Computed values

Task: estimate the harmonic transition-state theory on rev-vdW-DF2 result for the reaction CH3OH* → CH3O* + H* on Ir(211) precovered with 1.6 acac per nm² (1.82 nm² cell, acac: acetylacetonate) (remark: this method missed its lab check on clean surfaces' barriers; the layer has a lower arrangement that the search missed; the barrier may be too high, as the path starts above the reactants' lowest state; the search may have missed a lower arrangement of the layer; any barrier to entering the layer is left out).
Answer: log10 of the probability of reaction per impinging gas molecule at 300 °C, provided the layer does not block it -0.9

Task: estimate the r2SCAN-D4/SMD//B3LYP-D4 result for the aqueous Si-Si bond oxidation reaction SiF₃-SiH(SiH₃)₂ + H₂O₂ (cluster model of silicon) (3 further explicit waters, etchant at 1 mol/L, multistep oxidation) (remark: this method missed its lab check).
Answer: ΔG‡ at 25 °C (maximum rise in G from the reactants or any prior minimum) 27.5 kJ mol⁻¹ and log10 of the Eyring rate constant per bond (s⁻¹) at 25 °C and 1 M etchant 8.0

Task: estimate the RPBE ΔSCF on r2SCAN+rVV10 geometries result for a Si atom (in SiH; bonded to H, and to 4 Ta of the surface) of the adsorbed product of the step SiH3* → SiH2* + H* (earlier: SiH4 dissociates at its bond to H) on bare Ta(110) (coverage 0.81 per nm²) (remark: its lab check passed, but had no case like this; the product may have lower forms).
Answer: Si 2p3/2 core-level binding energy relative to E_F (calibrated against one experimental peak) 98.86 eV

Q: What does optB88-vdW//rev-vdW-DF2 give for the splitting of surface-bound HCHO into surface-bound HCO and one hydrogen adatom on ruthenium (0001) precovered with methylcyclopentadienyl at an areal density of 1.9 nm⁻² (1.59 nm² cell) (remark: the same calculation in rev-vdW-DF2 missed its lab check on clean surfaces' barriers; the clean surface's cell may differ in width)?
A: The coverage-induced shift of the transition-state energy from its clean-surface value, both relative to the gas phase is -0.07 eV.

Task: estimate the DFT-r2SCAN result for S on N's site next to a vacancy of N in wurtzite AlN (space group P63mc) (in its lowest form at each charge) (remark: not checked against measurements).
Answer: lowest principal value of the elastic dipole tensor for q = +1, E_F = E_VBM (positive = expansive) 8.9 eV, middle of the three eigenvalues of the elastic dipole P, charge state q = +1, Fermi level pinned at the VBM, P > 0 for expansion 14.4 eV and largest eigenvalue of the defect force-dipole tensor at charge +1, with the Fermi level at the valence band edge (positive when the defect expands the lattice) 23.3 eV

Q: What does r2SCAN+rVV10 give for a cluster of 3 Re atoms on a WS₂ monolayer (lowest heaped or upright form)?
A: The shortest Re-Re bond length in the cluster is 2.30 Å, the d_min to surface S is 2.20 Å, the Q_Bader of the cluster is 1.00 e, the m_s of the cluster (Hirshfeld, net) is 1.0 μ_B and the metal–support adhesion energy of the whole cluster, with the free cluster held in its adsorbed shape (positive if bound) is 4.43 eV.

Task: estimate the HSE06 on r2SCAN+rVV10 geometries result for wurtzite CaO with 8 Zn on Ca sites in a 16-formula-unit supercell (one quasi-random cell, stress-free, space group P1) (remark: not checked against measurements; the wurtzite cell's phonons weren't tested).
Answer: calculated energy gap 3.67 eV

Q: What does PBEsol on HSE06 geometries give for an Ag-for-Al substitution in sapphire (alumina) (charge -1, spin 1/2, about C1 symmetry, nucleus: O with 3 Al at 1.77 to 1.89 Å and 1 Ag at 2.10 Å, 2.1 Å from the atom with the most spin)?
A: The isotropic ¹⁷O HFCC is -5.90 MHz, the anisotropic part b of the ¹⁷O hyperfine interaction (A∥ = a_iso + 2b) is -5.83 MHz, the ¹⁷O NQCC is 1.87 MHz and the atomic spin population (Voronoi partitioning) is 0.031 electrons.

Q: What does RPBE on r2SCAN geometries give for Sb diffusion by exchange with a vacancy in RhAl (rhodium aluminide) (space group #221) (starting from Sb on Rh's site and a vacancy of Rh, whose lowest pair has Sb moved to Al's site) (remark: not checked against measurements; may not be converged with the cell's size; the host rearranges differently round the pair and the lone vacancy)?
A: The binding energy of the solute–vacancy pair (positive values mean binding) is 0.18 eV.

Task: estimate the PBEsol on HSE06 geometries result for the Li–N complex (Li_Mg–N_O) in MgO (magnesium oxide) (charge -1, spin 1/2, about C4v symmetry, nucleus: Li with 5 O at 2.04 to 2.17 Å and 1 N at 2.23 Å, part of the defect, 2.23 Å from the atom with the most spin).
Answer: isotropic HFCC of ⁷Li 5.67 MHz, anisotropic ⁷Li hyperfine constant b (A∥ = a + 2b) 3.23 MHz, nuclear quadrupole coupling constant of lithium-7 0.00 MHz and atomic spin population (Voronoi partitioning) 0.032 electrons

Task: estimate the HSE06-D3(BJ)//r2SCAN+rVV10 result for the etch step *Ga + *AsH2 + HF(g) → *Ga-F + AsH3(g) (HF turning AsH2 into AsH3; once the site has reacted with 2 HF) on bare GaAs(110) slab (1.35 nm² cell) (remark: not checked against measurements).
Answer: E_act (adsorbed reactants → TS) 0.12 eV, transition state energy E_TS referenced to the free reactants -0.26 eV and reverse barrier height measured from the adsorbed product state 0.42 eV

Task: estimate the PBEsol on HSE06 geometries result for the In–Zr complex (In_Hf–Zr_Hf) in baddeleyite-type hafnium oxide (charge 0, spin 1/2, about C1 symmetry, nucleus: O with 3 Hf at 2.16 to 2.25 Å and 1 In at 2.21 Å, 2.62 Å from the atom with the most spin).
Answer: isotropic ¹⁷O HFCC -0.23 MHz, anisotropic part b of the ¹⁷O hyperfine interaction (A∥ = a_iso + 2b) -3.93 MHz, ¹⁷O NQCC -1.25 MHz and atomic spin population (Voronoi partitioning) 0.023 electrons